## MgTa2Se6 in Imm2
MACE-MPA-0 (machine-learned potential) results
remark: without LO-TO splitting
highest optical phonon frequency at Γ: 251 cm^-1

## TiZn in P4/nmm, constrained to the TiAg lattice
HSE results
remark: without LO-TO splitting
highest optical phonon frequency at Γ: 204 cm^-1

## NiAu4Ag in P4/mmm
BEEF-vdW results
remark: without LO-TO splitting
highest optical phonon frequency at Γ: 194 cm^-1

## GaAlPSb in Pmm2
r²SCAN results
remark: without LO-TO splitting
highest optical phonon frequency at Γ: 397 cm^-1

## HfCrSi2C4 in P3m1
GGA-PBEsol results
remark: without LO-TO splitting
highest optical phonon frequency at Γ: 769 cm^-1

## Ti2AuNi3Al2 in P-4m2
HSE results
remark: without LO-TO splitting
highest optical phonon frequency at Γ: 327 cm^-1

## Rb2NaRhI4Br2 in C2/m, at 2 GPa
r²SCAN results
remark: without LO-TO splitting
highest optical phonon frequency at Γ: 266 cm^-1

## β-Co2As2O7, at 15 gigapascals
GGA-PBEsol results
remark: without LO-TO splitting
highest optical phonon frequency at Γ: 1013 cm^-1